Calculated properties

Task: estimate the r2SCAN result for a Li6O(PO4)Br(211) slab [F-43m] (top layer Li2O2, then O2P (out of O2PBr) and Li, from the bulk band edges).
Answer: ionization potential (IP) 6.47 eV

Task: estimate the HSE06 result for Li on Mg's site in Ca2MgAs2 [Cmc21].
Answer: trap level E_t − E_v (0/1−) 0.04 eV and trap depth E_c − E_t (0/1−) 1.86 eV

Q: What does r2SCAN with HSE06 band edges give for a Cd_S center in Cd4BeS5 [I-4] (Wyckoff position 8g (0.08, 0.82, 0.79), chemical potential limit giving the lowest defect formation energy)?
A: The formation energy at the VBM for charge state +2 is -1.21 eV.

Q: What does r2SCAN+rVV10 give for a ZrSe2S(100) slab [P2_1/m] (top layer Se, then S, from the bulk band edges)?
A: The EA is 4.69 eV.

Q: What does HSE06 give for a high-temperature Ru2Ge3(001) slab (top layer 2 Ge, then Ru, from the bulk band edges)?
A: The ionization potential (IP) is 4.24 eV.

Q: What does r2SCAN+rVV10 with HSE06 band edges give for a S_Ge center in PdGeS3 [C2/m] (remark: further charges may be stable)?
A: The ZPL of the conduction-band-to-defect transition (initial charge state +1) is 1.23 eV, the Franck-Condon shift d_FC for capture of an electron by a center of charge +1 is 0.20 eV, the mean phonon energy ħω for electron capture at q = +1 is 24 meV, the lower bound on the Huang–Rhys factor S for electron capture in charge state +1 is 8.5, the classical barrier for nonradiative electron capture in the +1 charge state is 1.32 eV and the peak photon energy emitted if electron capture by the +1 charge state is radiative is 1.03 eV.

Task: estimate the r2SCAN with HSE06 band edges result for an O_i center in Y3BiO7 [P-1] (chemical potentials set by the host's decomposition products).
Answer: defect formation enthalpy with the Fermi energy at midgap 1.29 eV

Task: estimate the r2SCAN with HSE06 band edges result for N on O's site in Mg3TeO6 [R-3] (site 18f at 0.03 0.19 0.88, in the growth that favours it most).
Answer: defect formation enthalpy with the Fermi energy at midgap 4.41 eV

Task: estimate the PBE0 result for a nearest-neighbor Ta_Hf–Sr_Hf pair in ordered Hf0.5Zr0.5O2 [Pc] (chemically ordered alloy) (remark: the host may rearrange around Sr_Hf–Ta_Hf(+1)).
Answer: trap level E_t − E_v (1+/1−) 1.47 eV

Q: What does r2SCAN give for a random substitutional alloy of Ag3Sn0.25Sb0.75 [Pmmn]?
A: The formation enthalpy is 0.04 eV/atom.

Q: What does HSE06 give for a MgIn2SnAs4(110) slab [I-42m] (top layer MgSnAs2, then In2As2, from the bulk band edges)?
A: The ionization potential (IP) is 5.35 eV.

Q: What does r2SCAN+rVV10 with HSE06 band edges give for O vacancy in C6H6NNaO3S [P21/c] (site 4e at 0.14 0.7 0.04, in equilibrium with the phases into which the crystal would decompose)?
A: The formation energy at the VBM for charge state 0 is 0.66 eV.

Q: What does r2SCAN give for a random alloy of YMg0.5Au0.5 [Pm-3m]?
A: The formation enthalpy is -0.51 eV/atom.

Q: What does r2SCAN give for a V_Ga⁰ center in Ba4GaSbO8 [Cmmm] (Ga-rich)?
A: The ΔE_f is 8.21 eV.

Q: What does HSE06 give for an ordered ZnSiAs0.5P1.5(11-1) slab [C2] (top layer ZnP, then SiP, from the bulk band edges)?
A: The ionization potential (IP) is 5.72 eV.

Q: What does r2SCAN give for a Pt4Si(100) slab [P4/nmm] (top layer Pt4Si, then Pt4Si)?
A: The direction-averaged surface stress (tensile positive) is 2.1 N/m.

Q: What does r2SCAN+rVV10 give for ordered Cd0.5Zn0.5Te [Cm]?
A: The formation enthalpy is -0.52 eV/atom.

Task: estimate the r2SCAN+rVV10 result for Ba2RhIr [R3m].
Answer: layer thickness between outermost atomic planes 4.00 Å, single-layer strain on separation from the parent crystal 0.9 %, bulk interlayer spacing 8.53 Å and minimum interatomic separation between neighbouring layers 5.03 Å

Q: What does r2SCAN give for a nearest-neighbor H_i–As_Ge pair in tetragonal germanium dioxide?
A: The metastable trap level E_t − E_v (2+/1+) is 2.24 eV and the metastable trap level E_t − E_v (1+/0) is 1.90 eV.

Task: estimate the HSE06 result for diffusion of interstitial palladium in cuprite cuprous oxide (neutral charge state).
Answer: migration barrier for 3D percolation 0.27 eV

Task: estimate the r2SCAN result for a dilute Cr dopant in hexagonal tungsten carbide (remark: it replaces W; with a chemical potential of -0.35 eV for the replaced atom).
Answer: solution enthalpy referenced to the pure solute element 0.67 eV

Task: estimate the r2SCAN result for a V_Sc⁰ center in ScCuGe [P-62m] (Sc-rich).
Answer: defect formation energy (no ionic relaxation) 3.55 eV and total moment difference (final − initial) 0.0 Bohr magnetons

Q: What does r2SCAN+rVV10 with HSE06 band edges give for an In_Sn center in Zr3Sn2Se8 [C2/m] (under the most favorable growth conditions for the defect) (remark: further charges may be stable)?
A: The defect formation enthalpy with the Fermi energy at midgap is 0.41 eV.

Q: What does r2SCAN+rVV10 give for a random alloy of ZnSnAsP [I-42d]?
A: The volume per atom is 23.6 Å³/atom.